First-principles data

Within DFT (PBEsol), 2H-SiC (P63mc) (-0.8% biaxial strain in the (0001) plane) is found to have a relative change in the (0001) interplanar spacing of 0.168 %.
Within DFT (PBEsol), rhombohedral Al4C3 (R-3m) (-2.4% biaxial strain in the (0001) plane) is found to have a relative change in the (0001) interplanar spacing of 0.731 %.
ordered ZnS0.5Te0.5 (P3m1) (-1% biaxial strain in the (0001) plane) was studied in DFT (PBEsol), where its relative change in the (0001) interplanar spacing equals 0.595 %.
Within DFT (PBEsol), Ti2InC MAX phase (+1% biaxial strain in the (0001) plane) is found to have a relative change in the (0001) interplanar spacing of -0.448 %.
Within DFT (PBEsol), NiAs-type IrSn (P63/mmc) (+1.6% biaxial strain in the (0001) plane) is found to have a relative change in the (0001) interplanar spacing of -1.334 %.
Within DFT (PBEsol), Os (P63/mmc) (+0.8% biaxial strain in the (0001) plane) is found to have a relative change in the (0001) interplanar spacing of -0.405 %.
Within DFT (PBEsol), ordered Sc0.5Al0.5N (P3m1) (+2.4% biaxial strain in the (0001) plane) is found to have a relative change in the (0001) interplanar spacing of -4.559 %.
ordered Sn0.25Si0.75 (P3m1) (-2% biaxial strain in the (0001) plane) was studied in r2SCAN meta-GGA, where its relative change in the (0001) interplanar spacing equals 0.670 %.
graphite (C) (P63/mmc) (+1.5% biaxial strain in the (0001) plane) was studied in rev-vdW-DF2, where its relative change in the (0001) interplanar spacing equals 0.293 %.